First-principles data

Q: What does r²SCAN+rVV10 give for Al₅FePdSr [Imm2, #44]?
A: The formation energy is -0.40 eV/atom.

Q: What does MACE-MPA-0 (machine-learned potential) give for LaCoC2 [P4/nmm]?
A: The formation energy is -0.10 eV/atom.

Q: What does r²SCAN give for BaHfO₆Pb₂ [F4̄3m, #216]?
A: The formation energy is -2.38 eV/atom.

Task: estimate the LDA result for Se₄SnTa [P3̄m1, #164] (remark: doubtful: it includes the strain energy of another functional's geometry).
Answer: formation energy -0.52 eV/atom

Q: What does MACE-MPA-0 (machine-learned potential) give for Al₂N₂Ti₃V [P6̄m2, #187]?
A: The formation energy is -1.08 eV/atom.

Task: estimate the r²SCAN result for tritungsten carbide [Pnma, #62].
Answer: formation energy 0.16 eV/atom

Q: What does AM05 give for Sc3Pd2In4 [P-6]?
A: The formation energy is -0.67 eV/atom.

Task: estimate the r²SCAN result for O₃Sr₂Zn [P3̄m1, #164].
Answer: formation energy -2.34 eV/atom

Q: What does LAK give for AgAl₂LaPt₂ [P3̄m1, #164] (remark: doubtful: it includes the strain energy of another functional's geometry)?
A: The formation energy is -0.94 eV/atom.

Q: What does r²SCAN+rVV10 give for C₁₆H₄₈Ge₄Tl₂P₂ [P1̄, #2]?
A: The formation energy is -0.13 eV/atom.

Task: estimate the GGA-PBEsol result for CoFe₂Ni₃Pt₂ [Pmmm, #47].
Answer: formation energy -0.15 eV/atom

Task: estimate the r²SCAN result for F₂I₄PbRb₂ [I4/mmm, #139].
Answer: formation energy -1.54 eV/atom

Task: estimate the GGA-PBEsol result for YScInN3 [Imm2].
Answer: formation energy -1.24 eV/atom

Q: What does GGA-PBEsol give for Ca3As2 [P63/mmc]?
A: The formation energy is -1.03 eV/atom.

Task: estimate the PBEsol+D3(BJ) result for Cd₄MgS₈Zn₃ [P3m1, #156] (remark: doubtful: it includes the strain energy of another functional's geometry).
Answer: formation energy -0.81 eV/atom

Q: What does SCAN+rVV10 give for Cr6FeNi5 [Immm] (remark: doubtful: it includes the strain energy of another functional's geometry)?
A: The formation energy is 0.26 eV/atom.

Task: estimate the SevenNet-l3i5 (machine-learned potential) result for IrNi₈ [I4/mmm, #139].
Answer: formation energy 0.00 eV/atom

Q: What does TPSS give for AlFe₂GaIr₂Ti₂ [P4̄m2, #115] (remark: doubtful: it includes the strain energy of another functional's geometry)?
A: The formation energy is -0.75 eV/atom.

Q: What does r²SCAN give for Pb2CdSnS4 [Imm2]?
A: The formation energy is -0.58 eV/atom.

Task: estimate the SevenNet-l3i5 (machine-learned potential) result for BaFeLaMg₂ [P4/mmm, #123].
Answer: formation energy 0.16 eV/atom

Q: What does rev-vdW-DF2 give for Ir₃Nb₄Rh [Pmmm, #47] (remark: doubtful: it includes the strain energy of another functional's geometry)?
A: The formation energy is -0.48 eV/atom.

Task: estimate the HSE06 result for SrMgAl3 [I-4m2].
Answer: formation energy -0.22 eV/atom

Q: What does r²SCAN give for Cl₂F₂KMn [P4/mmm, #123]?
A: The formation energy is -2.33 eV/atom.

Q: What does LDA give for Ag₂CuIn₂Ni [P3m1, #156] (remark: doubtful: it includes the strain energy of another functional's geometry)?
A: The formation energy is 0.03 eV/atom.

Task: estimate the vdW-DF-cx result for ordered TiS₁.₅Se₀.₅ [P3m1, #156] (remark: doubtful: it includes the strain energy of another functional's geometry).
Answer: formation energy -1.32 eV/atom

Q: What does r²SCAN give for Fe₄N₃ [I4/mmm, #139] (FM) (remark: doubtful: it includes the strain energy of another functional's geometry)?
A: The formation energy is 0.16 eV/atom.

Q: What does MACE-MPA-0 (machine-learned potential) give for Cu₅Ti₃ [Cmmm, #65]?
A: The formation energy is -0.02 eV/atom.

Q: What does rev-vdW-DF2 give for Br₄CaSn [C2/m, #12]?
A: The formation energy is -1.67 eV/atom.

Task: estimate the PET-OMAD-S (machine-learned potential) result for Zr2BAs [Cmcm].
Answer: formation energy -0.85 eV/atom

Q: What does MACE-MPA-0 (machine-learned potential) give for IrMo₄Ti₅ [P4/mmm, #123]?
A: The formation energy is -0.26 eV/atom.

Task: estimate the GGA-PBEsol result for Cr₂IrO₈Sb [Cmmm, #65].
Answer: formation energy -1.60 eV/atom

Task: estimate the LDA result for silver indium diselenide [R3̄m, #166].
Answer: formation energy -0.35 eV/atom
When AgInSe2 (I-42d) is measured, the formation enthalpy is -241.8 kJ/mol, or -0.6265 eV/atom.